DFT (r2SCAN) gives a neutral indium antisite on the tin site (site 2 of 3) in Sr2InRh3Sn4 (P-4m2, tetragonal) (30 atoms/cell) an electronic DOS in a window of about ±0.4 eV centered on the Fermi energy of 0.578 states/eV per atom.
r2SCAN+SOC predicts that a neutral Tl vacancy (site 2 of 2) in AuTlSb (Pna21) (24-atom cell) has an electronic DOS in a window of about ±0.4 eV centered on the Fermi energy of 0.308 states/eV per atom.
DFT (PBEsol) gives Nb7Ru6B8 (P6/m, hexagonal) an electronic DOS in a window of about ±0.4 eV centered on the Fermi energy of 0.391 states/eV per atom.
DFT (r2SCAN) predicts that a cadmium-for-magnesium substitution in Ca2MgCu2 (P-3m1, trigonal) (sublattice concentration 1/6) (remark: doubtful) has an electronic DOS in a window of about ±0.4 eV centered on the Fermi energy of 0.637 states/eV per atom.